DFT results

r2SCAN+rVV10 run on unsupported (111) nanosheet comprising 5 cationic layers of orthorhombic Pca21-HfO2, [001] polar axis, 1×2 in-plane cell, 3 OH⁻ per 90 Å² cell bound to the positive side, each balanced by one H⁺ bound to the negative side (remark: not checked against measurements; includes the effect of the field from its faces' net charge) finished: half the slab's total excess 2D stress along the 7.11 Å lattice vector (tensile positive) = 5.55 N/m, half the slab's total excess 2D stress perpendicular to the 7.11 Å lattice vector (tensile positive) = 3.19 N/m, excess shear stress per face along the 7.11 Å cell edge (absolute value) = 0.41 N/m